DFT results

[SCAN+rVV10] intermetallic TiIr2Zn (space group P4/mmm): density of states within about 0.2 eV of the Fermi level = 0.134 states/eV per atom
[PBEsol] SrInClBr2 (space group P21/m), biaxial ε∥ = -2.4%, (001) plane: energy relative to the unstrained cell = 3.140 meV/atom, mean in-plane stress, positive in tension = -0.665 GPa
[r2SCAN] cesium indium sulfide CsInS2 (space group R-3m), same cell size and shape as TlInS2: calculated band gap = 2.69 eV
[PET-OMat-S (machine-learned potential)] zirconium titanium vanadium nitride ZrTi4VN6 (space group R3): lowest optical phonon at the zone centre (negative if imaginary) = 174.0 cm⁻¹
[HSE06] rubidium sodium indium fluoride Rb2NaInF6 (space group Fm-3m): lowest optical phonon at the zone centre (negative if imaginary) = 27.77 cm⁻¹
[PBEsol] barium strontium calcium telluride BaSr2CaTe4 (space group P2/m): volume = 36.4 Å³/atom
[r2SCAN] Na2HgGeSe4 (space group I-42m): energy of formation = -0.72 eV/atom
[PET-MAD-S 1.6 (machine-learned potential)] RbKTl2BrCl3 (space group Pm): shear modulus (Hill average) = 7.57 GPa, Young's modulus (Hill average) = 19.88 GPa, highest zone-centre vibration of the computed cell = 142.9 cm⁻¹, energy of mixing from RbKTl2Cl4 and RbKTl2Br4 in the P2/m structure = 1.645 meV/atom, Poisson's ratio (Hill average) = 0.313, longitudinal speed of sound in a polycrystal = 2.541 km/s
[PBEsol] Hg4BeS4Se (space group R3m): volume = 23.6 Å³/atom
[HSE06] intermetallic NbCu2Al3 (space group P4/mmm), same cell size and shape as NbPd2Al3: density of states within about 0.2 eV of the Fermi level = 0.312 states/eV per atom
[PBEsol] intermetallic Ti4NiPd (space group P4/mmm): bulk modulus = 155 GPa
[PET-OMat-S (machine-learned potential)] Al3BN2P2 (space group Cm): volume = 13.3 Å³/atom